We ran PBEsol on HSE06 geometries on an O vacancy (charge +2; 2.5 Å into the amorphous HfO2 from the interface at the Ga face (0001) of GaN; nearest its centre are O at 2.1 Å, O at 2.1 Å and O at 2.3 Å) in a stack of HfO2/GaN(0001) (remark: atoms' shifts narrowly missed their lab check; one small model of the interface) and found that its initial-state O 1s binding energy shift due to the defect, for a single atom 3.4 Å from the defect centre is 0.13 eV, its initial-state Hf 4f binding energy shift due to the defect, for a single atom 3.4 Å from the defect centre is 0.19 eV, its initial-state O 1s binding energy shift due to the defect, for a single atom 3.7 Å from the defect centre is 0.39 eV and its initial-state Ga 2p binding energy shift due to the defect, for a single atom 3.7 Å from the defect centre is 0.46 eV.
We ran PBEsol on r2SCAN geometries on an extra Ir atom in phosphosilicate glass with one P to eight Si (Fermi level at mid-gap) (remark: not checked against measurements; the glass is a bond-switching model) and found that its energetically favoured charge state is 0.00 e.
When an Al atom (bonded to 3 O at 1.79 to 1.94 Å; 1.6 Å from the defect's centre; 4.1 Å into the amorphous Al2O3 from the interface) at an O vacancy (charge 0; 3.0 Å into the amorphous Al2O3 from the interface) in a stack of amorphous ZrO2/amorphous Al2O3 heterostructure is calculated with r2SCAN ΔSCF on HSE06 geometries (remark: atoms' shifts narrowly missed their lab check; one small model of the interface; the frozen core made Al's shifts 12% off in test molecules), the core-level shift (CLS) of Al 2p from its mean binding energy inside the pristine (defect-free) amorphous Al2O3 is -1.48 eV.
We ran hybrid DFT (HSE06) on tetragonal (P42/nmc) HfO2 with Ca on 6.25% of the cation sites and Nb on 12.5% of the cation sites (stress-free, one quasi-random Hf26Nb4Ca2O64 cell) (remark: not checked against measurements; the tetragonal cell is distorted, and is tetragonal only on average) and found that its smallest pseudocubic lattice constant is 5.066 Å, its median of the three pseudocubic lattice parameters is 5.081 Å and its length of the longest pseudocubic cell edge is 5.320 Å.
We ran HSE06 ΔSCF on r2SCAN geometries on an In antisite on the P site in zinc-blende InP (charge -2, atom: In with 4 In at 2.61 to 2.62 Å, part of the defect) (remark: such values missed their lab check, which had only other elements; one k-point can split like atoms by about 0.3 eV) and found that its In 3d core-level shift relative to the perfect crystal is -2.20 eV.
We ran DFT (LDA) on Hf0.75Zr0.25O2:Ca (Pca2₁, 3.12% cation-site substitution, 1.56% of O sites vacant for charge balance) (zero stress, single Hf23Zr8CaO63 SQS, homogeneous polarization switching via Pbcm, O ions crossing the cation planes) (remark: the same calculation in r2SCAN+rVV10 missed its lab check; real films switch at far lower fields) and found that its forward intrinsic coercive field (maximum-slope estimate from the switching path) is 18.2 MV/cm and its backward-switching intrinsic Ec, from the steepest gradient of the energy–polarization path is 18.5 MV/cm.
We ran DFT (r2SCAN) on an Al dopant on a Si site adjacent to a missing N atom in sinoite (Si2N2O) (charge 0, C1 symmetry, atom: the defect's Al, with 1 O and 2 N as neighbours) and found that its Einstein wavenumber ν̃_E in the stiffest direction with the remaining atoms held fixed is 645 1/cm, its Einstein wavenumber along the intermediate principal axis (all other atoms fixed) is 573 1/cm and its lowest vibrational wavenumber from the single-atom partial Hessian (all other atoms frozen) is 210 1/cm.
When a Zn atom (bonded to 4 O at 1.91 to 2.04 Å) in amorphous In-Ga-Zn oxide (In:Ga:Zn = 2:1:2) (defect-free, quenched sample 5) is calculated with LAK on r2SCAN geometries (remark: such values missed their lab check; a learned potential made the glass), the ⁶⁷Zn quadrupolar coupling constant C_Q is 16.3 MHz.